We ran r2SCAN on T2-MgAl2C2 in P-3m1 (at 300 K) and found that its cutoff frequency for 50% of the phonon heat transport is 145 cm^-1 and its cutoff frequency for 90% of the phonon heat transport is 379 cm^-1.
When monoclinic MnAsS4 in C2/m (at 300 K) is calculated with r²SCAN+rVV10, the cutoff frequency for 50% of the phonon heat transport is 72 cm^-1 and the cutoff frequency for 90% of the phonon heat transport is 158 cm^-1.
We ran r2SCAN on orthorhombic ordered PbZr0.2Ti0.8O3 in Cmm2 (at 300 K) and found that its cutoff frequency for 50% of the phonon heat transport is 43 cm^-1 and its cutoff frequency for 90% of the phonon heat transport is 365 cm^-1.
We ran r2SCAN on triclinic Mn2VS4 in P-1 (at 300 K) and found that its cutoff frequency for 50% of the phonon heat transport is 60 cm^-1 and its cutoff frequency for 90% of the phonon heat transport is 143 cm^-1.
When ZnGeN2 in P21/c (at 300 K) is calculated with r2SCAN, the cutoff frequency for 50% of the phonon heat transport is 61 cm^-1 and the cutoff frequency for 90% of the phonon heat transport is 123 cm^-1.
When orthorhombic CaMn2PN in Cmcm (at 600 K) is calculated with r2SCAN, the cutoff frequency for 50% of the phonon heat transport is 87 cm^-1 and the cutoff frequency for 90% of the phonon heat transport is 184 cm^-1.
When trigonal GaSiTe3 in P-31m (at 300 K) is calculated with r²SCAN+rVV10, the cutoff frequency for 50% of the phonon heat transport is 26 cm^-1 and the cutoff frequency for 90% of the phonon heat transport is 71 cm^-1.
When rhombohedral Bi2Ge2Te5 in R3m (at 600 K) is calculated with r²SCAN+rVV10, the cutoff frequency for 50% of the phonon heat transport is 33 cm^-1 and the cutoff frequency for 90% of the phonon heat transport is 78 cm^-1.
We ran r²SCAN+rVV10 on monoclinic K3Y2ScS6 in C2/m (at 600 K) and found that its cutoff frequency for 50% of the phonon heat transport is 64 cm^-1 and its cutoff frequency for 90% of the phonon heat transport is 145 cm^-1.
When tetragonal ordered Sr0.5Ca0.5Te in P4/mmm (at 300 K) is calculated with r²SCAN+rVV10, the cutoff frequency for 50% of the phonon heat transport is 53 cm^-1 and the cutoff frequency for 90% of the phonon heat transport is 101 cm^-1.
When Tl3PS4 in Pnma (at 300 K) is calculated with r²SCAN+rVV10, the cutoff frequency for 50% of the phonon heat transport is 18 cm^-1 and the cutoff frequency for 90% of the phonon heat transport is 103 cm^-1.
We ran r2SCAN on orthorhombic ZnAlON in Pmc2_1 (at 600 K) and found that its cutoff frequency for 50% of the phonon heat transport is 75 cm^-1 and its cutoff frequency for 90% of the phonon heat transport is 350 cm^-1.
We ran r2SCAN on Cu3Au-type TaIr3 (at 600 K) and found that its cutoff frequency for 50% of the phonon heat transport is 113 cm^-1 and its cutoff frequency for 90% of the phonon heat transport is 152 cm^-1.
We ran r2SCAN on tetragonal Zr2FeNiSb2 in I-42d (at 600 K) and found that its cutoff frequency for 50% of the phonon heat transport is 94 cm^-1 and its cutoff frequency for 90% of the phonon heat transport is 169 cm^-1.
We ran r2SCAN on Sr2LaTaN4 in Pmn21 (at 300 K) and found that its cutoff frequency for 50% of the phonon heat transport is 50 cm^-1 and its cutoff frequency for 90% of the phonon heat transport is 125 cm^-1.
We ran r2SCAN on monoclinic IrO2F in Cc (at 600 K) and found that its cutoff frequency for 50% of the phonon heat transport is 72 cm^-1 and its cutoff frequency for 90% of the phonon heat transport is 137 cm^-1.
We ran r2SCAN on CaAl12O19 in P63mc (at 600 K) and found that its cutoff frequency for 50% of the phonon heat transport is 254 cm^-1 and its cutoff frequency for 90% of the phonon heat transport is 562 cm^-1.
We ran r2SCAN on walstromite (BaCa2Si3O9) (at 300 K) and found that its cutoff frequency for 50% of the phonon heat transport is 52 cm^-1 and its cutoff frequency for 90% of the phonon heat transport is 179 cm^-1.
When monoclinic Ca2Zr3O8 in C2/m (at 600 K) is calculated with r2SCAN, the cutoff frequency for 50% of the phonon heat transport is 69 cm^-1 and the cutoff frequency for 90% of the phonon heat transport is 210 cm^-1.
We ran r²SCAN+U on triclinic SrCo2(PO4)2 in P-1 (at 300 K) and found that its cutoff frequency for 50% of the phonon heat transport is 44 cm^-1 and its cutoff frequency for 90% of the phonon heat transport is 107 cm^-1.
When monoclinic Sr6SeS5 in C2/m (at 600 K) is calculated with r²SCAN+rVV10, the cutoff frequency for 50% of the phonon heat transport is 53 cm^-1 and the cutoff frequency for 90% of the phonon heat transport is 116 cm^-1.
When orthorhombic zinc chromate(VI) in Cmcm (at 600 K) is calculated with r2SCAN, the cutoff frequency for 50% of the phonon heat transport is 72 cm^-1 and the cutoff frequency for 90% of the phonon heat transport is 228 cm^-1.
We ran r2SCAN on orthorhombic CaFeOSe in Pnma (at 300 K) and found that its cutoff frequency for 50% of the phonon heat transport is 44 cm^-1 and its cutoff frequency for 90% of the phonon heat transport is 131 cm^-1.
We ran r2SCAN on In2AlP3 in I-4m2 (at 600 K) and found that its cutoff frequency for 50% of the phonon heat transport is 45 cm^-1 and its cutoff frequency for 90% of the phonon heat transport is 136 cm^-1.